We ran PBEsol on r2SCAN+rVV10 geometries on a freestanding TiO₂ thin film with (001) surfaces and 6 cation layers derived from the orthorhombic α-PbO₂-type structure (Pbcn) (Miller indices referred to a 4.5 × 5.5 × 4.9 Å cell, 2×1 surface cell, 2 HF adsorbed per 50 Å² cell on each surface) (remark: not checked against measurements; these methods wrongly put other TiO2 phases below rutile) and found that its energy relative to bulk rutile (P42/mnm) and isolated HF at 0 K is 0.2 meV per cation and its E_bulk(parent crystal) − E_bulk(rutile, P42/mnm) is -23.0 meV per cation.